When an O atom (neighbours Zn at 2.02 Å (which has 4 O), Zn at 2.04 Å (4 O), Zn at 2.05 Å (4 O), In at 2.20 Å (5 O); 2.07 Å from the defect) at an O vacancy (charge +2; the missing O was bonded to 1 In and 3 Zn; nearest metals Zn at 1.9 Å, In at 2.6 Å, Zn at 2.7 Å, Zn at 2.7 Å and Zn at 3.1 Å) in amorphous InZnO_x (In/Zn = 1/3) (1 eV broadening, energy scale calibrated to ZnO's measured peak) is calculated with LAK with a full core hole on r2SCAN geometries (remark: such values missed their lab check; a learned potential made the glass), the photon energy at which the O K-edge absorption cross section first reaches 0.25 Mb is 531.38 eV, the O K-edge XAS centroid (528–548 eV) is 538.22 eV, the O K-edge XAS peak position (1st of 3 peaks) is 533.6 eV, the O K-edge absorption peak energy (2nd of 3 peaks) is 540.4 eV and the hν at O K-edge XAS peak 3 of 3 is 542.9 eV.

When an O atom (neighbours Ga at 1.83 Å (which has 4 O), Zn at 2.07 Å (4 O), Zn at 2.07 Å (3 O), In at 2.14 Å (6 O); 3.06 Å from the defect) at an O vacancy (charge +2; the missing O was bonded to 1 In, 1 Ga and 1 Zn; nearest metals Zn at 2.1 Å, In at 2.5 Å, Ga at 3.0 Å, Ga at 3.1 Å and Ga at 3.5 Å) in melt-quenched amorphous InGaZnO4 (quench rate 270 K/ps) (1 eV broadening, energy scale calibrated to ZnO's measured peak) is calculated with r2SCAN with half a core hole (remark: such values missed their lab check; a learned potential made the glass), the photon energy at which the O K-edge absorption cross section first reaches 0.25 Mb is 532.33 eV, the O K-edge XAS centroid (528–548 eV) is 539.06 eV, the O K-edge XAS peak position (1st of 3 peaks) is 534.9 eV, the O K-edge absorption peak energy (2nd of 3 peaks) is 538.1 eV and the hν at O K-edge XAS peak 3 of 3 is 540.7 eV.

We ran r2SCAN with half a core hole on an O atom (neighbours In at 2.06 Å (which has 6 O), In at 2.07 Å (6 O), In at 2.10 Å (5 O)) in amorphous oxide with a metal composition of In:Ga:Zn = 5:1:3 (defect-free, quenched sample 4, 1 eV broadening, energy scale calibrated to ZnO's measured peak) (remark: such values missed their lab check; a learned potential made the glass) and found that its photon energy at which the O K-edge absorption cross section first reaches 0.25 Mb is 531.35 eV, its O K-edge XAS centroid (528–548 eV) is 538.52 eV, its O K-edge XAS peak position (1st of 3 peaks) is 533.5 eV, its O K-edge absorption peak energy (2nd of 3 peaks) is 539.0 eV and its hν at O K-edge XAS peak 3 of 3 is 546.8 eV.

We ran LAK with a full core hole on r2SCAN geometries on the mean spectrum of 8 random O atoms in amorphous InZnO_x (In/Zn = 1/1) (defect-free, quenched sample 3, 1 eV broadening, energy scale calibrated to ZnO's measured peak) (remark: such values missed their lab check; a learned potential made the glass) and found that its photon energy at which the O K-edge absorption cross section first reaches 0.25 Mb is 531.89 eV, its O K-edge XAS centroid (528–548 eV) is 538.38 eV, its O K-edge XAS peak position (1st of 2 peaks) is 533.7 eV and its O K-edge absorption peak energy (2nd of 2 peaks) is 537.6 eV.

When an O atom (neighbours In at 2.02 Å (which has 5 O), In at 2.14 Å (6 O), In at 2.14 Å (6 O)) in amorphous oxide with a metal composition of In:Ga:Zn = 2:1:1 (defect-free, quenched sample 2, 1 eV broadening, energy scale calibrated to ZnO's measured peak) is calculated with r2SCAN with a full core hole (remark: such values missed their lab check; a learned potential made the glass), the photon energy at which the O K-edge absorption cross section first reaches 0.25 Mb is 530.93 eV, the O K-edge XAS centroid (528–548 eV) is 538.13 eV, the O K-edge XAS peak position (1st of 5 peaks) is 533.1 eV, the O K-edge absorption peak energy (2nd of 5 peaks) is 535.2 eV, the hν at O K-edge XAS peak 3 of 5 is 537.4 eV and the energy of the 4th of 5 peaks in the oxygen K-edge X-ray absorption spectrum is 543.6 eV.

When an O atom (neighbours In at 2.09 Å (which has 5 O), In at 2.12 Å (4 O), In at 2.23 Å (6 O), In at 2.47 Å (7 O); 2.52 Å from the defect) at an O vacancy (charge 0; the missing O was bonded to 3 In; nearest metals In at 1.8 Å, In at 1.9 Å, In at 2.5 Å, In at 3.2 Å and Zn at 3.5 Å) in amorphous oxide with a metal composition of In:Ga:Zn = 2:1:2 (1 eV broadening, energy scale calibrated to ZnO's measured peak) is calculated with r2SCAN with a full core hole (remark: such values missed their lab check; a learned potential made the glass), the photon energy at which the O K-edge absorption cross section first reaches 0.25 Mb is 531.30 eV, the O K-edge XAS centroid (528–548 eV) is 538.23 eV, the O K-edge XAS peak position (1st of 3 peaks) is 533.6 eV, the O K-edge absorption peak energy (2nd of 3 peaks) is 538.8 eV and the hν at O K-edge XAS peak 3 of 3 is 543.4 eV.

We ran LAK with a full core hole on r2SCAN geometries on an O atom (neighbours Ga at 1.86 Å (which has 5 O), Ga at 1.87 Å (4 O), In at 2.18 Å (5 O)) in amorphous oxide with a metal composition of In:Ga:Zn = 1:3:2 (defect-free, quenched sample 3, 1 eV broadening, energy scale calibrated to ZnO's measured peak) (remark: such values missed their lab check; a learned potential made the glass) and found that its photon energy at which the O K-edge absorption cross section first reaches 0.25 Mb is 531.88 eV, its O K-edge XAS centroid (528–548 eV) is 538.63 eV, its O K-edge XAS peak position (1st of 4 peaks) is 534.9 eV, its O K-edge absorption peak energy (2nd of 4 peaks) is 538.5 eV, its hν at O K-edge XAS peak 3 of 4 is 540.6 eV and its energy of the 4th of 4 peaks in the oxygen K-edge X-ray absorption spectrum is 547.2 eV.

When an O atom (neighbours In at 2.09 Å (which has 5 O), In at 2.16 Å (6 O), In at 2.19 Å (6 O), In at 2.38 Å (5 O)) in amorphous oxide with a metal composition of In:Ga:Zn = 10:1:1 (defect-free, quenched sample 4, 1 eV broadening, energy scale calibrated to ZnO's measured peak) is calculated with r2SCAN with a full core hole (remark: such values missed their lab check; a learned potential made the glass), the photon energy at which the O K-edge absorption cross section first reaches 0.25 Mb is 531.86 eV, the O K-edge XAS centroid (528–548 eV) is 538.08 eV, the O K-edge XAS peak position (1st of 2 peaks) is 533.5 eV and the O K-edge absorption peak energy (2nd of 2 peaks) is 539.1 eV.

When an O atom (of a hydroxyl; neighbours In at 2.19 Å (which has 6 O), In at 2.29 Å (6 O), In at 2.33 Å (6 O); H at 0.992 Å; 0.99 Å from the defect) at interstitial H (charge +1; as a hydroxyl; nearest metals In at 2.7 Å, In at 2.8 Å, In at 2.8 Å, In at 3.0 Å and In at 3.0 Å) in amorphous InGaO_x (In/Ga = 3/1) (1 eV broadening, energy scale calibrated to ZnO's measured peak) is calculated with r2SCAN with a full core hole (remark: such values missed their lab check; a learned potential made the glass; includes a lasting rearrangement of the glass), the photon energy at which the O K-edge absorption cross section first reaches 0.25 Mb is 532.73 eV, the O K-edge XAS centroid (528–548 eV) is 539.27 eV, the O K-edge XAS peak position (1st of 2 peaks) is 534.6 eV and the O K-edge absorption peak energy (2nd of 2 peaks) is 538.0 eV.

We ran r2SCAN with half a core hole on an O atom (neighbours Zn at 1.94 Å (which has 5 O), In at 2.12 Å (5 O), In at 2.31 Å (6 O), In at 2.33 Å (6 O)) in amorphous In-Ga-Zn oxide (In:Ga:Zn = 3:1:2) (defect-free, quenched sample 1, 1 eV broadening, energy scale calibrated to ZnO's measured peak) (remark: such values missed their lab check; a learned potential made the glass) and found that its photon energy at which the O K-edge absorption cross section first reaches 0.25 Mb is 531.63 eV, its O K-edge XAS centroid (528–548 eV) is 538.38 eV, its O K-edge XAS peak position (1st of 2 peaks) is 533.3 eV and its O K-edge absorption peak energy (2nd of 2 peaks) is 536.7 eV.

When an O atom (neighbours Zn at 1.98 Å (which has 4 O), In at 2.03 Å (4 O), In at 2.31 Å (7 O), In at 2.35 Å (6 O)) in amorphous oxide with a metal composition of In:Ga:Zn = 5:1:6 (defect-free, quenched sample 2, 1 eV broadening, energy scale calibrated to ZnO's measured peak) is calculated with r2SCAN with half a core hole (remark: such values missed their lab check; a learned potential made the glass), the photon energy at which the O K-edge absorption cross section first reaches 0.25 Mb is 530.62 eV, the O K-edge XAS centroid (528–548 eV) is 538.57 eV, the O K-edge XAS peak position (1st of 4 peaks) is 533.3 eV, the O K-edge absorption peak energy (2nd of 4 peaks) is 538.7 eV, the hν at O K-edge XAS peak 3 of 4 is 541.7 eV and the energy of the 4th of 4 peaks in the oxygen K-edge X-ray absorption spectrum is 545.7 eV.

We ran r2SCAN with a full core hole on an O atom (neighbours In at 2.10 Å (which has 6 O), In at 2.12 Å (6 O), In at 2.13 Å (6 O)) in amorphous In-Ga-Zn oxide (In:Ga:Zn = 4:2:3) (defect-free, quenched sample 1, 1 eV broadening, energy scale calibrated to ZnO's measured peak) (remark: such values missed their lab check; a learned potential made the glass) and found that its photon energy at which the O K-edge absorption cross section first reaches 0.25 Mb is 531.48 eV, its O K-edge XAS centroid (528–548 eV) is 538.05 eV, its O K-edge XAS peak position (1st of 2 peaks) is 533.0 eV and its O K-edge absorption peak energy (2nd of 2 peaks) is 538.4 eV.

When an O atom (neighbours Ga at 1.94 Å (which has 6 O), In at 2.16 Å (6 O), In at 2.26 Å (6 O), In at 2.55 Å (6 O)) in amorphous In-Ga-Zn oxide (In:Ga:Zn = 4:1:1) (defect-free, quenched sample 4, 1 eV broadening, energy scale calibrated to ZnO's measured peak) is calculated with r2SCAN with a full core hole (remark: such values missed their lab check; a learned potential made the glass), the photon energy at which the O K-edge absorption cross section first reaches 0.25 Mb is 531.37 eV, the O K-edge XAS centroid (528–548 eV) is 538.25 eV, the O K-edge XAS peak position (1st of 2 peaks) is 533.5 eV and the O K-edge absorption peak energy (2nd of 2 peaks) is 539.4 eV.

When an O atom (neighbours Ga at 1.91 Å (which has 4 O), Zn at 1.93 Å (4 O), Zn at 2.01 Å (4 O), Zn at 2.11 Å (4 O)) in amorphous oxide with a metal composition of In:Ga:Zn = 1:3:6 (defect-free, quenched sample 4, 1 eV broadening, energy scale calibrated to ZnO's measured peak) is calculated with r2SCAN with a full core hole (remark: such values missed their lab check; a learned potential made the glass), the photon energy at which the O K-edge absorption cross section first reaches 0.25 Mb is 532.39 eV, the O K-edge XAS centroid (528–548 eV) is 538.82 eV, the O K-edge XAS peak position (1st of 2 peaks) is 534.5 eV and the O K-edge absorption peak energy (2nd of 2 peaks) is 538.8 eV.

When an O atom (neighbours Ga at 1.87 Å (which has 5 O), Ga at 1.88 Å (5 O), Zn at 2.01 Å (5 O)) in amorphous oxide with a metal composition of In:Ga:Zn = 1:2:1 (defect-free, quenched sample 1, 1 eV broadening, energy scale calibrated to ZnO's measured peak) is calculated with r2SCAN with a full core hole (remark: such values missed their lab check; a learned potential made the glass), the photon energy at which the O K-edge absorption cross section first reaches 0.25 Mb is 531.83 eV, the O K-edge XAS centroid (528–548 eV) is 539.16 eV, the O K-edge XAS peak position (1st of 5 peaks) is 533.7 eV, the O K-edge absorption peak energy (2nd of 5 peaks) is 536.7 eV, the hν at O K-edge XAS peak 3 of 5 is 539.3 eV and the energy of the 4th of 5 peaks in the oxygen K-edge X-ray absorption spectrum is 543.2 eV.

We ran r2SCAN with a full core hole on an O atom (neighbours Ga at 1.82 Å (which has 4 O), Ga at 1.90 Å (4 O), In at 2.25 Å (5 O), In at 2.56 Å (7 O); 2.57 Å from the defect) at an O vacancy (charge +2; the missing O was bonded to 2 In and 1 Ga; nearest metals Ga at 2.5 Å, In at 2.5 Å, In at 2.6 Å, Ga at 2.7 Å and In at 3.4 Å) in amorphous InGaO_x (In/Ga = 1/1) (1 eV broadening, energy scale calibrated to ZnO's measured peak) (remark: such values missed their lab check; a learned potential made the glass) and found that its photon energy at which the O K-edge absorption cross section first reaches 0.25 Mb is 532.43 eV, its O K-edge XAS centroid (528–548 eV) is 538.51 eV, its O K-edge XAS peak position (1st of 4 peaks) is 534.1 eV, its O K-edge absorption peak energy (2nd of 4 peaks) is 537.0 eV, its hν at O K-edge XAS peak 3 of 4 is 541.2 eV and its energy of the 4th of 4 peaks in the oxygen K-edge X-ray absorption spectrum is 544.6 eV.

We ran r2SCAN with a full core hole on an O atom (neighbours Ga at 1.89 Å (which has 3 O), Zn at 1.98 Å (4 O), Zn at 2.07 Å (4 O), In at 2.27 Å (6 O); 2.43 Å from the defect) at an O vacancy (charge 0; the missing O was bonded to 2 Ga and 1 Zn; nearest metals Ga at 1.4 Å, Ga at 1.4 Å, Zn at 2.1 Å, In at 3.1 Å and Zn at 3.2 Å) in amorphous oxide with a metal composition of In:Ga:Zn = 1:1:2 (1 eV broadening, energy scale calibrated to ZnO's measured peak) (remark: such values missed their lab check; a learned potential made the glass) and found that its photon energy at which the O K-edge absorption cross section first reaches 0.25 Mb is 532.14 eV, its O K-edge XAS centroid (528–548 eV) is 538.57 eV, its O K-edge XAS peak position (1st of 2 peaks) is 533.6 eV and its O K-edge absorption peak energy (2nd of 2 peaks) is 544.7 eV.

We ran LAK with a full core hole on r2SCAN geometries on an O atom (neighbours Ga at 1.84 Å (which has 4 O), In at 2.08 Å (5 O), In at 2.16 Å (6 O)) in amorphous In-Ga-Zn oxide (In:Ga:Zn = 3:1:1) (defect-free, quenched sample 4, 1 eV broadening, energy scale calibrated to ZnO's measured peak) (remark: such values missed their lab check; a learned potential made the glass) and found that its photon energy at which the O K-edge absorption cross section first reaches 0.25 Mb is 531.60 eV, its O K-edge XAS centroid (528–548 eV) is 538.35 eV, its O K-edge XAS peak position (1st of 2 peaks) is 533.5 eV and its O K-edge absorption peak energy (2nd of 2 peaks) is 538.8 eV.